When a loss peak (mostly the O-H stretch of OH bonded to Ga and Mo) in the infrared difference spectrum (after less before, reacting groups only, field normal to the surface, 20 cm-1 line width) of the step O-H* + O-MoO2Cl* → (O)2MoO2* + HCl (earlier: MoO2Cl2 binds at O-H and loses Cl as HCl) on amorphous InGaZnO₄ with a surface OH density of 6.9 nm⁻² (1.2 nm² surface cell) is calculated with r2SCAN+rVV10 (remark: not checked against measurements; one small patch, and a learned potential made the glass; the product may have lower forms), the loss of infrared intensity per cell, expressed as that of a single line of equal height is 17 km/mol.